DFT results

Q: What does DFT (r2SCAN) give for a Zn atom (bonded to 4 O at 1.90 to 2.12 Å) in low-density amorphous InGaZnO$_{4}$ (4.75 g/cm³) (quenched sample no. 8, free of defects) (remark: such values missed their lab check; a learned potential made the glass)?
A: The ⁶⁷Zn quadrupole coupling constant (C_Q) is 18.7 MHz and the asymmetry parameter η of the electric field gradient tensor is 0.77.